Calculated properties

[r²SCAN+rVV10] (11-1)-oriented Os2As2TeSe surface (space group P21) (remark: may be polar): specific surface energy = 1.57 J/m²
[r²SCAN] (010)-oriented GaBAs2 surface (space group Pna21): specific surface energy = 0.76 J/m²
[r²SCAN] (201)-oriented AlSbSiO6 surface (space group P42nm) (remark: may be polar): specific surface energy = 1.53 J/m²
[r²SCAN+rVV10] (101)-oriented MoZn4In7Sn4Sb15Br surface (space group P1): specific surface energy = 0.58 J/m²